Calculated properties

formula, symmetry, case, functional, remark, ionization energy [eV]
KRhSe2, R-3m, "(11-20) surface, 9.6 Å film", TASK, -, 3.37
cubic CrAsSe, P213, "(001) slab, t_film = 12.1 Å", HSE12, "doubtful: the run may have ended in a false, metastable or unconverged electronic or spin state", 5.55